DFT results

Formula; Symmetry; Theory; Density of states within about 0.4 eV of the Fermi level [states/eV per atom]
WCo2Ga; P4/mmm; DFT (PBEsol); 0.627